DFT results

Compound  Space group  System  measured  Theory  Remark  Result
orthorhombic germanium ditelluride  Fdd2  -  -  DFT-PBEsol  -  V/N 35.2 Å³ per atom
tetragonal Al<sub>2</sub>TeSe<sub>4</sub>  I4/m  -  -  DFT (LDA)  without LO-TO splitting  highest-frequency Γ mode without LO–TO splitting 414 1/cm
pyrite-type magnesium ditelluride  Pa-3  -  -  DFT-PBEsol  -  Hill shear modulus 23.44 GPa; modulus of elasticity (Hill average) 59.41 GPa; second-order elastic constant C<sub>11</sub> 74.26 GPa; second-order elastic constant C<sub>12</sub> 26.64 GPa; second-order elastic constant C<sub>44</sub> 23.20 GPa; largest normal-mode wavenumber at the simulation cell's Brillouin-zone center 226.5 1/cm
YRuSi  P-6m2  -  -  PET-OMAD-S (machine-learned potential)  -  second-order elastic constant C<sub>44</sub> 47.10 GPa; ν (Hill average) 0.354; polycrystalline longitudinal sound velocity 5.008 km/s; polycrystalline shear wave velocity 2.382 km/s; Debye temperature from elastic constants 300.2 K
triclinic WMo<sub>2</sub>  P-1  -  -  hybrid DFT (HSE06)  without LO-TO splitting  highest-frequency Γ mode without LO–TO splitting 272 1/cm
tetragonal Ir<sub>2</sub>CuAl  P4mm  -  -  TM  -  calculated E<sub>g</sub> 0.00 eV
Fe3GaAl2  P4/mmm  -2.4% biaxial strain in the (001) plane  -  PET-OMat-S (machine-learned potential)  -  min. optical phonon freq. at Γ (imag. as negative) 125.8 1/cm
LuSc2Co3C6  C2  -  -  DFT (r2SCAN)  -  mean separation ⟨d⟩ between scandium and its 14 closest neighbors 2.654 Å; mean separation ⟨d⟩ between lutetium and its 14 closest neighbors 2.663 Å
Co2Ge2Si  P-3m1  -  -  MACE-MPA-0 (machine-learned potential)  -  Hill shear modulus 65.00 GPa; modulus of elasticity (Hill average) 174.0 GPa; second-order elastic constant C<sub>11</sub> 262.2 GPa; second-order elastic constant C<sub>12</sub> 133.5 GPa; second-order elastic constant C<sub>13</sub> 136.7 GPa; second-order elastic constant C<sub>33</sub> 281.0 GPa
β-cristobalite-type GeO2  I-42d  -  GeO2 (amorphous): optical gap = 5.6 eV (absorption edge, fused glass)  hybrid DFT (HSE06)  -  calculated E<sub>g</sub> 5.86 eV
tetragonal Cs<sub>2</sub>ZnF<sub>5</sub>  P4/mmm  biaxially strained by +2% in the (001) plane  -  r2SCAN+SOC  -  V/N 21.9 Å³ per atom
SrCd3O4  Pm-3m  -  -  HISS+SOC  -  calculated E<sub>g</sub> 1.84 eV
Heusler ZrNi<sub>2</sub>Ga  Fm-3m  -  -  hybrid DFT (HSE06)  -  DOS near E<sub>F</sub> (about ±0.2 eV) 0.593 states/eV per atom; Fermi velocity averaged over the Fermi surface 3.944 10⁵ m/s
hexagonal YSc<sub>2</sub>Al<sub>6</sub>  P6/mmm  -  -  HISS  -  calculated E<sub>g</sub> 0.00 eV
Si4GeSn3  R3m  +2% biaxial strain in the (0001) plane, other dimensions held  -  PET-OMAD-S (machine-learned potential)  without LO-TO splitting  highest-frequency Γ mode without LO–TO splitting 434 1/cm
orthorhombic Ni<sub>2</sub>CuAl  Pmmm  -  -  DFT (r2SCAN)  -  V/N 11.3 Å³ per atom
hexagonal In<sub>3</sub>AlO<sub>6</sub>  P-6m2  [11-20] axis strained uniaxially by +0.8%  -  DFT (r2SCAN)  -  strain energy E<sub>s</sub> 0.328 meV per atom; uniaxial stress (tension positive) 1.238 GPa
AlB2-type niobium diboride  P6/mmm  -  -  r2SCAN+D3(BJ)+SOC  -  DOS near E<sub>F</sub> (about ±0.2 eV) 0.324 states/eV per atom; Fermi velocity averaged over the Fermi surface 8.660 10⁵ m/s
tetragonal Ti<sub>4</sub>PdAg<sub>3</sub>  P4/mmm  -  -  MS2  -  calculated E<sub>g</sub> 0.00 eV
Mg2Cd4TeSSe4  C2/m, No. 12  under biaxial strain of -2.25% in the (001) plane, other dimensions fixed  -  DFT-PBEsol  without LO-TO splitting  highest-frequency Γ mode without LO–TO splitting 262 1/cm
Nb4AsP3  C2  -  -  HSE12s  -  min. optical phonon freq. at Γ (imag. as negative) 155.2 1/cm
hexagonal MnCoGe  P6<sub>3</sub>/mmc  biaxially strained by +0.8% in the (10-10) plane  -  DFT (r2SCAN)  -  min. optical phonon freq. at Γ (imag. as negative) -89.95 1/cm
monoclinic IrSbAs  P2<sub>1</sub>/c  -  IrSbAs (phase not stated): band gap = 0.4 eV (ceramic, thermal gap, approximate, from data up to 800 K, resistivity vs temperature)  HSE03  -  calculated E<sub>g</sub> 1.12 eV
RuO4  C2/c  -  -  BEEF-vdW  -  calculated E<sub>g</sub> 2.50 eV